DFT results

Within r2SCAN with HSE06 band edges, a largely disordered Al₃Pt/a-ZrO₂ stack, with 4.5 interfacial O atoms per nm² (remark: a learned potential made the glass; doubtful) is found to have a p-type SBH of 4.298 eV. PtCoO₂ (01-12) on top of VB₂ (10-11) was studied in r2SCAN+rVV10, where its work of separation W_sep equals 2.29 J m⁻², its minimum atom–atom distance between film and substrate equals 1.49 Å and its Φ(PtCoO₂) − Φ(VB₂) equals 0.22 eV. Within r2SCAN+rVV10 with HSE06 band edges, ZnSnP₂ (100) deposited on Ge (100), lattice match 2 (remark: this method missed its lab check) is found to have a band offset VBM(ZnSnP₂) − VBM(Ge) of -0.82 eV and a band offset CBM(ZnSnP₂) − CBM(Ge) of 0.22 eV. Within r2SCAN+rVV10, Nb (100) on top of La₂SiO₅ (100) (remark: this method failed a lab check: work of separation) is found to have a work of separation W_sep of 1.65 J m⁻². InAlAs₂ (001) covered by Ni₂Ge was studied in r2SCAN with HSE06 band edges (remark: this method failed a lab check: a barrier's change between two contacts on one III–V crystal; this method failed a lab check: a barrier's change between two nitrides or other such compounds on Si or Ge), where its n-type SBH equals 0.75 eV and its p-type SBH equals 0.61 eV. a crystalline RuTi/a-ZrO₂ stack, with 7 interfacial O atoms per nm² was studied in r2SCAN (remark: a learned potential made the glass), where its vacuum work function of the separated metal slab equals 4.427 eV and its rigid work of separation equals 3.706 J m⁻². SiC (111)B [F-43m] deposited on WS₂ (0001) was studied in r2SCAN+rVV10 with HSE06 band edges, where its band offset VBM(SiC) − VBM(WS₂) equals -0.17 eV and its band offset CBM(SiC) − CBM(WS₂) equals 0.55 eV. Within r2SCAN+rVV10, Ti₃Al (0001) on top of Sm₂O₂S (0001) (remark: this method failed a lab check: work of separation) is found to have a work of separation W_sep of 2.04 J m⁻². Within HSE06+SOC, the CdS₀.₃₇₅Se₀.₅₆₂₅Te₀.₀₆₂₅/GaSb heterojunction, strained to GaSb (110) is found to have a band offset VBM(CdS₀.₃₇₅Se₀.₅₆₂₅Te₀.₀₆₂₅) − VBM(GaSb) of -1.464 eV, a computed E_g(CdS₀.₃₇₅Se₀.₅₆₂₅Te₀.₀₆₂₅) of 1.384 eV and a computed E_g(GaSb) of 0.593 eV. Si0.375Ge0.625/Si0.6875Ge0.3125 on Si(001) was studied in HSE06+SOC, where its band offset CBM(Si₀.₆₈₇₅Ge₀.₃₁₂₅) − CBM(Si₀.₃₇₅Ge₀.₆₂₅) equals -0.125 eV, its band offset VBM(Si₀.₃₇₅Ge₀.₆₂₅) − VBM(Si₀.₆₈₇₅Ge₀.₃₁₂₅) equals 0.328 eV, its computed E_g(Si₀.₃₇₅Ge₀.₆₂₅) equals 0.693 eV and its computed E_g(Si₀.₆₈₇₅Ge₀.₃₁₂₅) equals 0.896 eV. Within r2SCAN+rVV10, Cr(110) on ZrO2(−111) (baddeleyite structure) is found to have an interface distance d_int of 1.33 Å. Within r2SCAN+rVV10, YGa₂ (0001) on top of WSe₂ (0001) (remark: this method failed a lab check: work of separation) is found to have a work of separation W_sep of 1.15 J m⁻².